Simulation summary

Within r2SCAN+rVV10, one Ar atom on free-standing graphene with a divacancy whose 4 rim atoms each carry one H (translocation transition state) (remark: within the noise) is found to have an imaginary wavenumber along the path with the sheet held still of 77 cm-1.